DFT results

Task: estimate the TASK result for O_i point defect near the interface of a-Al2O3 on a-SiO2 (a-Al2O3, distance to interface 1 = 2.6 Å, q = +1: bonds to 1 Al + 1 Si, q = -2: bonds to 1 Al + 1 Si) (remark: one site in one model; one charge is only metastable; the glass itself may hold the carrier; includes a wider rearrangement of the stack; the defect moves or rebonds away from this site; not converged with the cell's size; its depth differs with its charge; the same calculation in HSE06 missed its lab check).
Answer: Fermi level above the amorphous Al2O3 VBM at which charge states 0 and -1 have equal formation energy -0.29 eV